Simulation summary

aqueous cleavage of the Si-C bond of Si(CH2SiH3)(OH)2-CH2SiH3 (a cluster model of SiC or SiCO) by water (helped by H2PO4⁻), 3 further explicit waters, etchant at 1 mol/L, dissociative path | LC-ωPBE-D3(BJ)/SMD//B3LYP-D4 (remark: this method missed its lab check) | ΔG of the reactant complex vs. separated reactants (25 °C): 9.5 kJ mol⁻¹ | Gibbs energy of the first transition state relative to the separated reactants (Si-C breaks and 2 H transfers, 25 °C): 150.8 kJ/mol | G_INT − ΣG(isolated reactants) at 25 °C for the bond-broken intermediate with the vacated site unoccupied: 114.8 kJ mol⁻¹ | product-complex free energy at 25 °C, referenced to the free reactants: -72.0 kJ mol⁻¹
amorphous InGaZnO₄, In atom (bonded to 5 O; 2.77 Å from the defect) at interstitial H (charge +1; as a hydroxyl; nearest metals Ga at 2.4 Å, Ga at 2.6 Å, In at 2.7 Å, In at 2.8 Å and In at 2.8 Å) | DFT-r2SCAN (remark: not checked against measurements; a learned potential made the glass; without the cell's charged background, about 0.2 eV higher per unit of positive charge; with the core hole its sign may differ) | initial-state indium 1s core-electron binding energy minus its mean value in the film without defects: 0.81 eV | In 1s binding energy shift in the initial-state approximation, relative to the same atom without the defect: 0.38 eV
one Re atom on free-standing monolayer h-BN with a four-atom hole (one B and its three neighbours) | rev-vdW-DF2 on r2SCAN+rVV10 geometries (remark: the same calculation in r2SCAN+rVV10 missed its lab check) | energy at the most stable site relative to an adatom on the pristine sheet: -3.33 eV
amorphous In₂O₃, O atom (bonded to 4 In; 2.66 Å from the defect) at an O vacancy (charge +2; the missing O was bonded to 4 In; nearest metals In at 2.5 Å, In at 2.6 Å, In at 2.6 Å, In at 2.8 Å and In at 3.3 Å) | DFT-r2SCAN (remark: such values missed their lab check; a learned potential made the glass) | NQCC C_Q for ¹⁷O: 3.43 MHz | quadrupole asymmetry parameter η: 0.40
TaNCl on N-terminated ε-TaN(101̄1) | RPBE//rev-vdW-DF2 (remark: the same calculation in rev-vdW-DF2 missed its lab check) | ΔE_form (ref. Ta(s), HCl(g), NH₃(g), H₂(g)): -2.39 eV
gaseous Mg(OH)2, name: dihydroxomagnesium | binary-encounter-Bethe (BEB) theory on Hartree-Fock orbitals with an ωB97M-V threshold (remark: not checked against measurements) | maximum of the total ionization cross section σ_ion(E) for electron collisions: 6.45 Å² | electron energy at the ionization cross section maximum: 82 eV
Ag (fcc) sigma-9 (221)[11̄0] symmetric tilt boundary containing S, one solute atom per 0.76 nm² | DFT-PBEsol (remark: the same calculation in r2SCAN missed its lab check) | segregation energy at the preferred site with respect to the substitutional position in bulk Ag (negative = exothermic): -0.43 eV
CH on Co/Si-terminated CoSi(100) | optB88-vdW//rev-vdW-DF2 (remark: the same calculation in rev-vdW-DF2 missed its lab check) | reaction energy of formation from gaseous CH₄ and gaseous H₂: 1.26 eV
gas-phase reaction HfMe(OMe)3 → Hf(OMe)3 + Me | a collision-limit estimate on ωB97M-V//PBE0-D3(BJ) (remark: not checked against measurements) | log10 of the upper limit to the high-pressure-limit rate constant (s⁻¹) at 200 °C: -16.3 | log10 of the upper limit to the high-pressure-limit rate constant (s⁻¹) at 300 °C: -10.0 | log10 of the upper limit to the high-pressure-limit rate constant (s⁻¹) at 400 °C: -5.5
ZrC (space group Fm-3m), cleavage on the (111) plane, with a stepped cut in a cell of 6.66 × 6.66 Å at 60° | DFT-r2SCAN (remark: not checked against measurements; may depend on the slab's thickness; r2SCAN probably overstates the clean faces' magnetism) | relaxed cleavage energy (sum over both faces, most stable structure found in r2SCAN): 5.73 J/m2
amorphous SiO2 with 4.1 OH per nm², CF3COOH adsorbed, 1.45 nm² cell | r2SCAN+rVV10 (remark: not checked against measurements; one patch of a glass that a learned potential made; the slab has a lower form) | non-dissociative adsorption energy (negative if bound): -1.03 eV
Sc-substituted wurtzite AlN (33.3% cation-site substitution), (0001) film at 0% biaxial strain, one quasi-random Al32Sc16N48 cell | DFT-r2SCAN (remark: not checked against measurements) | longitudinal sound velocity v_33^D: 8.85 km/s
La-substituted wurtzite Al₀.₈₃Sc₀.₁₇N (16.7% cation-site substitution), stress-free, one quasi-random Al32Sc8La8N48 cell, uniform polarization reversal through the layered hexagonal structure | r2SCAN+rVV10 (remark: this method missed its lab check; real films switch at far lower fields) | intrinsic E_c from the steepest slope of the path (forward): 23.4 MV/cm | homogeneous-switching coercive field from the path's steepest slope, backward: 33.8 MV/cm
pristine (1̄11) facet of monoclinic-phase ZrO₂, ordered monolayer of the amine C4H11N (R-NH2 → RNH2*, R = butyl), 2.25 molecules per nm², 1 per cell | rev-vdW-DF2 (remark: not checked against measurements) | SAM formation energy per molecule vs the unfunctionalized surface and gas-phase precursor (negative if exothermic): -1.60 eV | area-normalized reaction energy with respect to the uncoated substrate and the vapor (negative values favorable): -3.6 eV/nm²
gaseous [MgPh2]2 | PBE0-D3(BJ) | min. d(Mg-C) (central atom–ligand): 2.079 angstrom | longest Mg–C distance from central atom to ligand: 2.291 angstrom | IAO atomic charge at the Mg centre: 1.45 e | QTAIM charge on the central Mg: 1.62 e | separation of the two central atoms: 2.847 angstrom
interstitial F at the metastable form of the coincidence interface of C54 TiSi2(001) with N-terminated wurtzite AlN(000-1), one solute atom per 0.79 nm², matched at 4:9 surface cells, rotated by 0.1°, AlN strained by 2.5% and 1.9%, with a the shortest axis and c the longest | RPBE (remark: the same calculation in r2SCAN missed its lab check; an idealized interface, with no sites tried inside the AlN; the clean interface may be only metastable; a lower, rearranged form on a fracture surface isn't counted; the conductor would break within itself first) | free-surface minus interface segregation energy per solute atom (Rice-Wang, negative = embrittling), with the solute on the TiSi₂ fracture surface: -1.20 eV
aqueous cleavage of the Si-O bond of Si(OH)2-O in the ring Si(OH)2O(SiH2O)3 (a cluster model of SiO2) by acid hydrolysis with H3O⁺, 3 further explicit waters, etchant at 1 mol/L, associative path | PBE0-D3(BJ)/SMD//B3LYP-D4 (remark: this method missed its lab check; probably too high, as the hydronium must stay beside the bond) | ΔG of the reactant complex vs. separated reactants (25 °C): 32.3 kJ mol⁻¹ | free energy of intermediate 1 (adduct) at 25 °C with respect to the separated reactants: 86.2 kJ mol⁻¹ | ΔG(IM2) relative to isolated reactants (adduct, T = 25 °C): 89.5 kJ mol⁻¹ | Gibbs free energy change from the isolated reactants to the third transition state (coupled Si-O cleavage and H transfer) at 25 °C: 88.1 kJ mol⁻¹ | product-complex free energy at 25 °C, referenced to the free reactants: 48.0 kJ mol⁻¹
NiTaAs (space group Pnma), r2SCAN structure, axes b < a < c | DFT-r2SCAN | Sharvin conductance per unit area through the (111) plane: 0.152 ×10¹⁵ S/m²
decomposition of surface-bound CHCHCHCHCCH to surface-bound CHCCHCHCCH and hydrogen adatom on Mo(111) | rev-vdW-DF2 | length of the breaking C-H bond in the transition state: 1.43 angstrom | magnitude of the TS imaginary frequency with the slab atoms held fixed: 679 cm-1 | Bader charge on the adsorbate in the transition state (net): -2.73 e | ZPVE correction to the forward barrier height: -0.19 eV
amorphous SiO₂ with one added Mo atom, charge 0, mean over cells' lowest sites | DFT-r2SCAN (remark: not checked against measurements; a learned potential made the glass) | solution energy with respect to elemental bulk Mo: 4.57 eV | solution energy relative to an isolated Mo atom: -1.05 eV
amorphous In-Ga-Zn oxide (In:Ga:Zn = 1:1:2), In atom (bonded to 5 O; to 6 O without the defect; 3.01 Å from the defect) at interstitial H (charge +1; as a hydroxyl; nearest metals Ga at 2.4 Å, Zn at 2.6 Å, Zn at 2.8 Å, Ga at 2.8 Å and In at 3.0 Å) | DFT-r2SCAN (remark: such values missed their lab check, which had only other elements; a learned potential made the glass) | C_Q(¹¹⁵In): 318 MHz | quadrupole asymmetry parameter η: 0.33
amorphous oxide with a metal composition of In:Ga:Zn = 1:2:1, In atom (bonded to 6 O; to 5 O without the defect; 2.74 Å from the defect) at an O vacancy holding two H (charge +2; as one H on metal and a hydroxyl; the missing O was bonded to 2 In, 1 Ga and 1 Zn; nearest metals Zn at 2.0 Å, Ga at 2.1 Å, In at 2.5 Å, In at 2.9 Å and Ga at 3.2 Å) | HSE06 on r2SCAN geometries (remark: such values missed their lab check, which had only other elements; a learned potential made the glass) | C_Q(¹¹⁵In): -249 MHz
an isolated pair of neutral Cr and Mn atoms, lowest electronic state found, spin-unrestricted | scalar-relativistic r2SCAN | ⟨S²⟩ at 0.2 Å: 4.32 | ⟨S²⟩ at 0.25 Å: 0.76 | ⟨S²⟩ at 0.3 Å: 0.76 | ⟨S²⟩ at 0.35 Å: 0.76 | ⟨S²⟩ at 0.4 Å: 0.77 | ⟨S²⟩ at 0.45 Å: 0.76
non-crystalline In-Zn oxide of metal composition In:Zn = 1:1, Zn atom (bonded to 4 O; 3.08 Å from the defect) at an O vacancy holding two H (charge +2; as one H on metal and a hydroxyl; the missing O was bonded to 2 In and 1 Zn; nearest metals Zn at 1.9 Å, In at 2.0 Å, In at 2.3 Å, In at 3.2 Å and In at 3.4 Å) | DFT-r2SCAN (remark: not checked against measurements; a learned potential made the glass; without the cell's charged background, about 0.2 eV higher per unit of positive charge; with the core hole its sign may differ) | initial-state zinc 1s core-electron binding energy minus its mean value in the film without defects: -0.06 eV | Zn 1s binding energy shift in the initial-state approximation, relative to the same atom without the defect: 0.09 eV